DFT results

## Hf2S3Se, sheet
r2SCAN+rVV10 results
ionization potential: 6.39 eV

## intermetallic Mg2Pt5Au in Pbam, No. 55, neutral vacant Pt site (site 2 of 3), 32-atom host supercell
r2SCAN+D3(BJ)-ATM+SOC results
density of states within about 0.4 eV of the Fermi level: 0.700 states/eV per atom